{"compound": "hydroxylated (101) face of α-cristobalite SiO2 with 4.9 OH nm⁻² present as single silanols", "system": "band of the C-H stretch of CH bonded to two C and Hf (10 modes per cell) at the reacting site after the step O-H* + HfCp2Cl2 → O-Hf(C5H5)2Cl* + HCl, in-plane cell area of 1.6 nm²", "method": "r2SCAN+rVV10", "remark": "the product may have lower forms", "mean length of the stretching bonds [Å]": 1.080, "Cartesian force constant between the bond's two atoms (along the bond) [eV/Å²]": 33.9}